Simulation summary

Task: estimate the DFT (PBEsol) result for PdPtTe2 in P-3m1 (remark: without LO-TO splitting).
Answer: highest zone-center phonon 170 cm-1

Task: estimate the PET-OMat-S (machine-learned potential) result for HfTiS4 in Pc (remark: without LO-TO splitting).
Answer: highest zone-center phonon 374 cm-1

Task: estimate the SevenNet-l3i5 (machine-learned potential) result for TiMoP2 in Imm2 (remark: without LO-TO splitting).
Answer: highest zone-center phonon 375 cm-1

Q: What does DFT (PBE) give for ZnSnO3 in C2/m (remark: without LO-TO splitting)?
A: The highest zone-center phonon is 641 cm-1.

Q: What does MACE-MPA-0 (machine-learned potential) give for RuRhCo2 in P4/mmm (remark: without LO-TO splitting)?
A: The highest zone-center phonon is 221 cm-1.

Q: What does SevenNet-0+D3(BJ) (machine-learned potential) give for Hf2ZrS2Se4 in Cm (remark: without LO-TO splitting)?
A: The highest zone-center phonon is 295 cm-1.

Task: estimate the DFT (PBE) result for ZrTiN2O in Cc (remark: without LO-TO splitting).
Answer: highest zone-center phonon 796 cm-1

Q: What does DFT (r2SCAN) give for GaAlBi2 in P3m1 (remark: without LO-TO splitting)?
A: The highest zone-center phonon is 289 cm-1.

Q: What does DFT (PBEsol) give for In2GaAl2As5 in R3m (remark: without LO-TO splitting)?
A: The highest zone-center phonon is 366 cm-1.

Task: estimate the PET-MAD-S 1.6 (machine-learned potential) result for Y2ScInN4 in R3m (remark: without LO-TO splitting).
Answer: highest zone-center phonon 613 cm-1

Task: estimate the DFT (LDA) result for TaNbC2 in P4/mmm (remark: without LO-TO splitting).
Answer: highest zone-center phonon 632 cm-1

Q: What does PET-MAD-S 1.6 (machine-learned potential) give for TiWC in P3m1 (remark: without LO-TO splitting)?
A: The highest zone-center phonon is 671 cm-1.